compound, symmetry, case, method, median mean free path of heat-carrying phonons [nm], median vg of heat-carrying phonons [km s⁻¹], κ-weighted median phonon relaxation time [ps]
SrAgScSe3, P21/m, at 300 K, r²SCAN, 22, 2.0, 11
Ba2ZnN2, No. 139, at 300 K, r²SCAN, 8.0, 2.2, 4.1
AlNbO4, No. 13, at 600 K, r²SCAN, 8.9, 3.8, 2.1
MgZnO2, P3m1, at 300 K, r²SCAN, 85, 3.3, 26